Computed values

## LaCr2Si2C (space group P4/mmm), Sb substituting for Cr, 1 in 8
SevenNet-l3i5 (machine-learned potential) results
substitution energy: 3.59 eV

## CrPO5 (space group Cc), vanadium atom occupying a Cr lattice site, 1/4 substitution
r2SCAN+rVV10 results
remark: doubtful: it includes the strain energy of another functional's geometry
substitution energy: -2.31 eV

## intermetallic Ca2RhPdSn4 (space group Amm2), Ag atom occupying a Rh lattice site (Ag_{Rh}), 1/4 substitution
r²SCAN results
substitution energy: 1.32 eV

## Ga2AlP2As (space group P3m1), S atom occupying a P lattice site (S_{P}) (site 3 of 4), 1/12 substitution
PET-OMAD-S (machine-learned potential) results
substitution energy: -0.25 eV